{"compound": "magnesium diarsenate (Mg₂As₂O₇)", "space_group": "C2, monoclinic", "method": "r²SCAN", "net moment [μB per atom]": 0.0}
{"compound": "HfFeGe", "space_group": "P-62m", "method": "r²SCAN", "bulk modulus [GPa]": 146}
{"compound": "cubic FeBaO₃", "space_group": "Pm3̄m, cubic", "system": "wavelength: 633, thickness: 10", "method": "r2SCAN+U", "contrast of the reflectance between polarisations at 633 nm [points]": 0, "mean absorption of a small sphere in water from 400 to 700 nm [μm² per μm³]": 20.2, "mean absorption of a small sphere in water from 700 to 1350 nm [μm² per μm³]": 13.7, "mean ε2 of the transitions between bands from 800 to 2500 nm": 7.1}
{"compound": "β-tantalum hemihydride", "method": "r²SCAN", "spin polarisation of the current, negative for the minority spin [%]": 0.00, "lowest plasma frequency of any direction [eV]": 5.77, "highest plasma frequency of any direction [eV]": 6.25, "resistivity times mean free path [10⁻¹⁶ Ω m²]": 9.1, "resistivity times mean free path, along the best axis [10⁻¹⁶ Ω m²]": 7.9, "resistivity times mean free path, along the worst axis [10⁻¹⁶ Ω m²]": 9.9}
{"compound": "In₅Hg₄Te", "space_group": "R3̄m, rhombohedral", "method": "r2SCAN+rVV10", "energy of formation [eV per atom]": -0.1}
{"compound": "LiTi3O6", "space_group": "C2/c", "system": "(310) surface", "method": "r²SCAN", "work function [eV]": 3.3}
{"compound": "YAG (yttrium aluminum garnet)", "measured": "band gap = 6.5 eV (garnet, 298 K)", "method": "DD-RSH-CAM with spin-orbit coupling", "computed band gap [eV]": 8.1}
{"compound": "half-Heusler PdMgSb", "space_group": "F4̄3m, cubic", "method": "r²SCAN", "energy of formation [eV per atom]": -0.7}